First-principles data

compound; symmetry; system; method; result
Ca2H6Os; No. 225; (110) in-plane biaxial strain of +1%; MACE-MPA-0 (machine-learned potential); "strain energy per atom 0.863 meV per atom; mean biaxial stress (tension positive) 1.296 GPa"
CaLa2Te4; No. 122; -; DFT (PBEsol); mean atomic volume 30.7 Å3/atom